YInO3 [Pnma], +1.5% shear strain between [001] and [010] by r2SCAN => nearest-neighbor distance averaged over all atoms 2.164 Å, shortest O–X distance (X in the first shell) 2.130 Å, largest O–ligand distance in the first coordination shell 2.313 Å
chalcopyrite ZnSnP2 [I-42d], +1.6% [001] uniaxial strain, lateral dimensions fixed by HSE06 => nearest-neighbor distance averaged over all atoms 2.442 Å, shortest Zn–X distance (X in the first shell) 2.414 Å, largest Zn–ligand distance in the first coordination shell 2.414 Å
Li6SbO5I [F-43m], on the lattice of Li6PO5I by r2SCAN => nearest-neighbor distance averaged over all atoms 1.963 Å, ⟨d_NN⟩ (Sb site, 4-fold coordination) 1.856 Å
NaBiHf2O6 [R3], +3% [11-20] uniaxial strain, lateral dimensions fixed by r2SCAN => nearest-neighbor distance averaged over all atoms 2.119 Å, shortest Na–X distance (X in the first shell) 2.526 Å, largest Na–ligand distance in the first coordination shell 2.638 Å
Cd2Pb2ZnSe5 [R3m], on the lattice of Cd2Hg2ZnSe5 by r2SCAN => nearest-neighbor distance averaged over all atoms 2.592 Å, ⟨d_NN⟩ (Pb site, 4-fold coordination) 2.824 Å
CsCaCO3F [P-6m2], in the unit cell of CsSrCO3F by r2SCAN => nearest-neighbor distance averaged over all atoms 1.880 Å, ⟨d_NN⟩ (Ca site, 8-fold coordination) 2.639 Å
BSi2P [I-42d], in the unit cell of BSi2As by r2SCAN => nearest-neighbor distance averaged over all atoms 2.132 Å, ⟨d_NN⟩ (P site, 4-fold coordination) 2.341 Å
Li2PtO2 [Immm], on the lattice of Li2NiO2 by r2SCAN => nearest-neighbor distance averaged over all atoms 1.914 Å, ⟨d_NN⟩ (Pt site, 4-fold coordination) 2.000 Å